DFT results

| Crystal | Symmetry | Functional | Remark | Result |
|---|---|---|---|---|
| Al2 Cu1 Pd1 | P4/mmm | MACE-MPA-0 (machine-learned potential) | - | volume per atom 13.8 A^3/atom |
| Mg2 Ni1 Zn1 | P4/mmm | DFT-PBEsol | doubtful | mean carrier speed at the Fermi energy 7.688 10⁵ m/s |